We ran r2SCAN+rVV10 on Al in place of Ti at the 180° domain wall on (100) in tetragonal PbTiO3 (with a and b clamped to SrTiO3, charge -1, defect at (0.5, 0.5, 0.5) of the non-polar parent's cell, one defect per 65 Å² of wall) and found that its distance from Al to its nearest bonded neighbour at the lowest-energy domain-wall site is 1.86 Å, its Q_B(Al), lowest-energy site at the wall is 2.59 e, its shortest bond length of Al in the energetically favored domain is 1.81 Å and its AIM charge of Al (Bader partitioning) in the domain of lowest energy is 2.59 e. We ran r2SCAN+rVV10 on Al in place of Zr paired with a vacancy of O at the 180° domain wall on (100) in polar orthorhombic (Pca21) ZrO2 (with the tetragonal pattern reversed and the polar layers in register, charge +1, defect at (0, 0, 0) and (-0.25, -0.25, 0.25) of the non-polar parent's cell, 3-fold O site, one defect per 51 Å² of wall) and found that its distance from Al to its nearest bonded neighbour at the lowest-energy domain-wall site is 1.87 Å, its Q_B(Al), lowest-energy site at the wall is 2.59 e, its shortest bond length of Al in the energetically favored domain is 1.83 Å and its AIM charge of Al (Bader partitioning) in the domain of lowest energy is 2.58 e. We ran r2SCAN+rVV10 on Al_Hf–V_O pair at the 180° (010) DW in polar o-phase Hf₀.₅Zr₀.₅O₂ (Pca2_1) (with the tetragonal pattern reversed and the polar layers in register, which is locally Pbca, cations ordered in planes that alternate along c, charge +1, defect at (0, 0, 0) and (0.25, -0.25, -0.25) of the non-polar parent's cell, 3-fold O site, one defect per 53 Å² of wall) and found that its distance from Al to its nearest bonded neighbour at the lowest-energy domain-wall site is 1.91 Å, its Q_B(Al), lowest-energy site at the wall is 2.59 e, its shortest bond length of Al in the energetically favored domain is 1.91 Å and its AIM charge of Al (Bader partitioning) in the domain of lowest energy is 2.59 e.